{"compound": "Al4Si3", "space_group": "R-3m", "method": "r2SCAN", "formation energy [eV/atom]": 0.19}
{"compound": "Al3O4", "space_group": "P21/c", "method": "r2SCAN", "density [g/cm³]": 3.40, "energy above competing phases [meV/atom]": 96, "cohesive energy [eV/atom]": 6.22}